Calculated properties

ordered SrZr$_{0.5}$Ti$_{0.5}$O$_{3}$ (space group I4/m) by GGA-PBEsol -> average high-frequency dielectric constant 5.384, directionally averaged long-wavelength refractive index 2.320, Δn (n$_{e}$ − n$_{o}$) 0.019